We ran DFT-LDA on a neutral Ga-on-C antisite defect in GaHf2C (R3m) (28-atom cell) and found that its average DOS within approximately ±0.4 eV of the Fermi level is 0.430 states/eV per atom.
We ran MS-B86bl on a neutral Sn vacancy (site 5 of 5) in Sn5AgAu6 (Pm) (24-atom cell) and found that its average DOS within approximately ±0.4 eV of the Fermi level is 0.371 states/eV per atom.
When 6R-TaS2 (R3m) is calculated with vdW-DF2, the average DOS within approximately ±0.4 eV of the Fermi level is 0.546 states/eV per atom.
When a neutral N vacancy in Sr2N2Cl (C2/c) (30-atom cell) is calculated with SG4, the average DOS within approximately ±0.4 eV of the Fermi level is 0.389 states/eV per atom.
When substitutional Pb on the Ge site (site 1 of 2) in Y8Ge5Te (I-4) (1 in 10) is calculated with TM, the average DOS within approximately ±0.4 eV of the Fermi level is 0.694 states/eV per atom.
When Ir2MgO6 (P42/mnm) is calculated with MS0, the average DOS within approximately ±0.4 eV of the Fermi level is 0.461 states/eV per atom.
When a neutral Ga-on-La antisite defect in GaAgLa4 (P4/mcc) (24-atom cell) is calculated with GGA-PBEsol, the average DOS within approximately ±0.4 eV of the Fermi level is 1.194 states/eV per atom.
We ran r²SCAN on substitutional Ag on the Pd site in Pd4Sc5Si6 (Immm) (25% Ag) (remark: doubtful: the average over energy may be far from the value at the Fermi level itself, and can even change the other way) and found that its average DOS within approximately ±0.4 eV of the Fermi level is 0.327 states/eV per atom.
We ran r2SCAN+SOC on a neutral In vacancy (next to 2 N) in Ga2In2N3As (Cm) (32-atom cell) and found that its average DOS within approximately ±0.4 eV of the Fermi level is 0.069 states/eV per atom.
When substitutional Sn on the Al site (8-fold site) in Al4Co2Sc3 (P-6) (1 in 12) is calculated with r2SCAN+rVV10 (remark: doubtful), the average DOS within approximately ±0.4 eV of the Fermi level is 0.474 states/eV per atom, the degree of spin polarisation around EF is -12.30 %, the total magnetic moment per cell is 0.511 Bohr magnetons and the largest local spin magnetic moment μ_spin is 0.923 Bohr magnetons.
When VMoAs4 (Cm) is calculated with DFT-LDA, the average DOS within approximately ±0.4 eV of the Fermi level is 0.464 states/eV per atom.
We ran GGA-PBEsol on substitutional P on the As site in Rh6SrGeAs3 (P-6m2) (1 in 9) and found that its average DOS within approximately ±0.4 eV of the Fermi level is 0.457 states/eV per atom.
When a neutral Nb-on-Ti antisite defect in ZnNb4Ti4 (I4/mmm) (27-atom cell) is calculated with GGA-PBEsol, the average DOS within approximately ±0.4 eV of the Fermi level is 1.182 states/eV per atom.
When a neutral Ni vacancy in Al2ZnNi2 (P-3m1) (30-atom cell) is calculated with GGA-PBEsol, the average DOS within approximately ±0.4 eV of the Fermi level is 0.423 states/eV per atom.
We ran BEEF-vdW on Pt2IrMo3 (P2/m) and found that its average DOS within approximately ±0.4 eV of the Fermi level is 0.623 states/eV per atom.
When SrZn2AlGe (C2) is calculated with vdW-DF-cx, the average DOS within approximately ±0.4 eV of the Fermi level is 0.226 states/eV per atom.